Compound; Symmetry; Functional; Result
HgGaO₂ (mercury gallium oxide); C2/m; r2SCANh; "calculated least direct gap 3.00 eV; calculated band gap with spin-orbit coupling 2.00 eV; density 8.16 g/cm³; energy above competing phases 41 meV/atom"
Ba₂ZnWO₆ (barium zinc tungsten oxide); R-3m; hybrid DFT (HSE06); calculated least direct gap 4.56 eV
Zn₄Ta₂O₉ (zinc tantalum oxide); P-3c1; HSEsol; "calculated least direct gap 4.85 eV; density 7.95 g/cm³; energy above competing phases 34 meV/atom"
Sn(SeO₄)F₂; P4/n; hybrid DFT (HSE06); "calculated least direct gap 5.60 eV; calculated band gap with spin-orbit coupling 5.44 eV"